LN-type ZnTiO3
functional: TPSSh
calculated min. direct gap: 4.004 eV
lab value: ZnTiO3 (R-3): band gap = 3.06 eV

intermetallic LaScPt2 (#38), with the lattice vectors of LaYPt2
functional: HSE06
remark: without LO-TO splitting
highest phonon wavenumber at q = 0 (without LO–TO splitting): 156 cm⁻¹

Hg6S2Te3Se (P1)
functional: r2SCAN+D3(BJ)-ATM
atomic volume: 30.7 Å3/atom

Ge1 Sc3 Se2 (#71), +3% strain applied along the [100] axis
functional: HSE12
atomic volume: 20.8 Å3/atom

intermetallic WMo2 (#2), +3% biaxial strain parallel to (010), zero out-of-plane strain
functional: r2SCAN
DOS near E_F (about ±0.2 eV): 0.533 states/eV per atom
strain energy per atom: 54.12 meV per atom
average in-plane stress (tensile positive): 17.16 GPa

ZrCuIn5 (P4/mmm)
functional: HSE03
DOS near E_F (about ±0.2 eV): 0.446 states/eV per atom

MnHfH6 (manganese hafnium hydride) (#166)
functional: r2SCAN
DOS near E_F (about ±0.2 eV): 0.154 states/eV per atom
electron spin polarization in an energy window around E_F: -99.59 %
largest local magnetic moment (spin contribution): 1.048 μB

CoInO4 (cobalt indium oxide) (#14)
functional: SevenNet-l3i5 (machine-learned potential)
atomic volume: 11.5 Å3/atom

intermetallic TaIrPtZn (#119)
functional: HSE06
lowest zone-center optical phonon frequency (negative if imaginary): 123.0 cm⁻¹

Bi5SbO8S (P1)
functional: r2SCAN
S-wave velocity of the polycrystalline material: 1.591 km/s
Θ_D (elastic): 195.2 K

HfZr3CN3 (Pm-3m)
functional: PET-OMAD-S (machine-learned potential)
remark: without LO-TO splitting
highest phonon wavenumber at q = 0 (without LO–TO splitting): 560 cm⁻¹

Bi3 Ga1 Se3 Te3 (#6)
functional: MS-B86bl
remark: doubtful: the gap is so narrow that the bands may be inverted
electron band mass: 0.36 mₑ

ordered In2.5Ga0.5S4 (#82), at 2 GPa
functional: r2SCAN
remark: without LO-TO splitting
highest phonon wavenumber at q = 0 (without LO–TO splitting): 322 cm⁻¹

Rh5Pt (P4/mmm), on the lattice of Pd5Pt
functional: HSE06
remark: doubtful: it relaxed to a cell whose proportions differ from the given one's by over 8%
DOS near E_F (about ±0.2 eV): 1.076 states/eV per atom

HfTe2 (P63mc)
functional: HSE06+D3(BJ)
atomic volume: 28.7 Å3/atom

ZrVRu2 (P4/mmm)
functional: r2SCAN+SOC
DOS near E_F (about ±0.2 eV): 1.161 states/eV per atom
Fermi-surface average of v_F: 2.363 10⁵ m/s